DFT results

compound  system  method  remark  only stable charge state within the gap of amorphous HfO2 [e]
model 2 of the a-HfO2/a-SiO2 interface with a nearby O vacancy and added F  depth in a-HfO2 = 1.0 Å, relative to interface 1  HISS  one site in one model; shallow levels aren't counted  1